formula & space group & method & remark & total magnetic moment per atom [μB/atom] \\
\hline
LaZrTa₃O₁₁ & C2 & r²SCAN+rVV10 & - & 0.00 \\
Mg₈Pb & I4/mmm & r²SCAN & - & 0.00 \\
Bi3CoNb12O36 & P1 & r²SCAN & the magnetic order is undecided & 0.08 \\
Nb₅P₄ & I4/m & r²SCAN & - & 0.00 \\
Ta₂V₃Ge & P6₃/mmc & r²SCAN & - & 0.00 \\
Ca₄Zr₄Ge₇RuO₂₈ & P1 & r²SCAN & - & 0.00 \\
Zr₂CTe & P6₃/mmc & r²SCAN+rVV10 & - & 0.00 \\
SrSiN₂ & P2₁/c & HSE06 & - & 0.00 \\
NaGeBO₄ & I4̄ & HSE06 & - & 0.00 \\
VSeS & R3m & r²SCAN+rVV10 & the magnetic order is undecided & 0.33 \\
cadmium diphosphide & Pna2₁ & HSE06 & - & 0.00 \\
Pd2MnIn & Fm-3m & r²SCAN & the magnetic order is undecided & 1.11 \\
Mn₃In₂F₈ & C2/m & r²SCAN+U+rVV10 & the magnetic order is undecided & 0.00 \\
Sc2TeO6 & P42/mnm & r²SCAN & - & 0.00 \\
KNaS2 & P63/mmc & r²SCAN+rVV10 & - & 0.00 \\
Lu₂WO₆ & P2/c & r²SCAN+U & - & 0.00 \\
BaAg2Sb2 & P4/nmm & r²SCAN+rVV10 & - & 0.00 \\
Ca₂La₂MgTi₃O₁₂ & P1 & HSE06 & - & 0.00 \\
Cs2AgNbTe4 & Fddd & r²SCAN+rVV10 & - & 0.00 \\
barium samarium niobate & Fm3̄m & r²SCAN & 4f moments left out & 0.00 \\
Y₁₆Bi₁₅WO₄₈ & R3 & r²SCAN & the magnetic order is undecided & 0.04 \\
AgSbTe & Pnma & r²SCAN & - & 0.00 \\
Nb7InGa24 & P4/mmm & r²SCAN & - & 0.00 \\
Y₅Ti₃N₈ & R3̄m & r²SCAN & - & 0.00 \\